formula & symmetry & case & method & result \\
\hline
cubic MnGa intermetallic & P2$_1$3 & same cell size and shape as MnSi & AM05 & density of electronic states g(E) within roughly 0.2 eV on either side of the Fermi level 0.854 states/eV per atom; degree of spin polarisation around E$_F$ -8.11 %; maximum spin magnetic moment on a single atom 1.761 μB \\
Mg2PtAg & Fm-3m & - & DFT-r2SCAN & density of electronic states g(E) within roughly 0.2 eV on either side of the Fermi level 0.294 states/eV per atom; Fermi-surface average of v$_F$ 11.11 10⁵ m/s; Drude plasma energy ħω_p averaged over directions 7.770 eV; direction-averaged ρλ 9.378 10⁻¹⁶ Ω m² \\
tetragonal TiW$_5$Sb$_2$ (titanium tungsten antimonide) & P$\bar{4}$m2 & - & HSEsol & density of electronic states g(E) within roughly 0.2 eV on either side of the Fermi level 0.401 states/eV per atom \\
monoclinic Pb$_3$ZnSeTe$_3$ & Pm & same cell size and shape as Hg$_3$ZnSeTe$_3$ & BEEF-vdW & density of electronic states g(E) within roughly 0.2 eV on either side of the Fermi level 0.150 states/eV per atom \\
tetragonal Mo$_2$CuAl$_5$ intermetallic & P4/mmm & - & DFT-HSE06 & density of electronic states g(E) within roughly 0.2 eV on either side of the Fermi level 0.068 states/eV per atom \\
tetragonal Hf$_2$Ir intermetallic & I4/mmm & - & optPBE-vdW & density of electronic states g(E) within roughly 0.2 eV on either side of the Fermi level 0.665 states/eV per atom; Fermi-surface average of v$_F$ 3.963 10⁵ m/s \\
tetragonal YNiHgSn$_2$ intermetallic & I$\bar{4}$m2 & - & optB86b-vdW & density of electronic states g(E) within roughly 0.2 eV on either side of the Fermi level 0.352 states/eV per atom \\
hexagonal Zr$_3$W$_3$Ge$_2$Si & P$\bar{6}$2m & - & rMS-RPBEl & density of electronic states g(E) within roughly 0.2 eV on either side of the Fermi level 0.986 states/eV per atom \\